When hexagonal CaRhAl (P-62m) is calculated with GGA-PBEsol, the ρ(300 K) is 25.3 μΩ-cm.
When rhombohedral Y2Ir3Zn (R-3m) is calculated with GGA-PBEsol, the ρ(300 K) is 55.2 μΩ-cm.
When tetragonal TaNi2Ga (P4/mmm) (at the lattice parameters of VNi2Ga) is calculated with GGA-PBEsol, the ρ(300 K) is 10.3 μΩ-cm.
When cubic TiV2Ir (F-43m) is calculated with r²SCAN, the ρ(300 K) is 11.9 μΩ-cm.
When tetragonal Mg3Sc4Zr (P4/mmm) is calculated with r²SCAN, the ρ(300 K) is 51.6 μΩ-cm.
When trigonal Pd2GaAl2 (P-3m1) is calculated with GGA-PBEsol, the ρ(300 K) is 7.7 μΩ-cm.
We ran GGA-PBEsol on cubic Co3NiSi8 (Pm-3m) (+3% (110) biaxial strain) and found that its ρ(300 K) is 11.6 μΩ-cm.
When orthorhombic HfZrB4 (Pmmm) (superlattice with a 1 + 1 repeat) is calculated with r²SCAN, the ρ(300 K) is 5.1 μΩ-cm.
We ran r²SCAN on NbTiMo2 (F-43m) and found that its ρ(300 K) is 13.4 μΩ-cm.
When cubic Nb (Fd-3m) is calculated with r²SCAN, the ρ(300 K) is 39.7 μΩ-cm. Measurements on Nb (Im-3m) find a resistivity of 12.5 μΩ cm (273.15 K, high purity).
We ran r²SCAN on tetragonal Y3RuNi2 (P4/mmm) (at the lattice parameters of Y3RuAu2) and found that its ρ(300 K) is 16.4 μΩ-cm.
When hexagonal CaPdTe (P-6m2) is calculated with GGA-PBEsol, the ρ(300 K) is 75.0 μΩ-cm.
We ran r²SCAN on tetragonal Hf3RuZn2 (P4/mmm) and found that its ρ(300 K) is 29.3 μΩ-cm.
When tetragonal Mg3PtAu2 (P4/mmm) is calculated with GGA-PBEsol, the ρ(300 K) is 6.7 μΩ-cm.
When ZrPdAg (I4mm) is calculated with GGA-PBEsol, the ρ(300 K) is 17.8 μΩ-cm.
We ran GGA-PBEsol on cubic TaNiSi (F-43m) (P = 20 GPa) (remark: doubtful: two programs disagree under PBEsol) and found that its ρ(300 K) is 56.0 μΩ-cm.
When HfTaNb (I4mm) is calculated with GGA-PBEsol, the ρ(300 K) is 40.7 μΩ-cm.
When monoclinic CaZnSn (C2/m) is calculated with GGA-PBEsol, the ρ(300 K) is 42.3 μΩ-cm.
We ran r²SCAN on tetragonal La3CuN3 (P4/mmm) and found that its ρ(300 K) is 26.8 μΩ-cm.
We ran GGA-PBEsol on Mg2Rh4AlSi (P4/mmm) and found that its ρ(300 K) is 3.5 μΩ-cm.
We ran GGA-PBEsol on tetragonal HfNi6Sb (P4/mmm) and found that its ρ(300 K) is 29.3 μΩ-cm.
We ran r²SCAN on cubic Mg2Sc6NO (Fm-3m) (remark: doubtful) and found that its ρ(300 K) is 28.4 μΩ-cm.
We ran GGA-PBEsol on orthorhombic NbZrTa2Si2 (Fmm2) (at the lattice parameters of HfZrTa2Si2) and found that its ρ(300 K) is 37.2 μΩ-cm.
We ran GGA-PBEsol on AgCu (R-3m) (on the lattice of PtCu) and found that its ρ(300 K) is 2.0 μΩ-cm.
When AuAg (Fd-3m) is calculated with GGA-PBEsol, the ρ(300 K) is 2.6 μΩ-cm.
We ran r²SCAN on tetragonal Mo4GaGe (P4/mmm) and found that its ρ(300 K) is 53.9 μΩ-cm.
We ran r²SCAN on orthorhombic Ir2GeSb (Pmc21) and found that its ρ(300 K) is 20.1 μΩ-cm.
When tetragonal TiAl2Si (I-4m2) is calculated with r²SCAN (remark: doubtful), the ρ(300 K) is 34.3 μΩ-cm.
When tetragonal ZrVAl2 (I4/mmm) is calculated with GGA-PBEsol, the ρ(300 K) is 23.0 μΩ-cm.
We ran r²SCAN on rhombohedral InY4Zn2Al (R-3m) and found that its ρ(300 K) is 51.1 μΩ-cm.
When BaAlIn2Ge (Imm2) is calculated with GGA-PBEsol, the ρ(300 K) is 35.2 μΩ-cm.
When Mg3Y2Hf (P4/mmm) is calculated with r²SCAN, the ρ(300 K) is 77.5 μΩ-cm.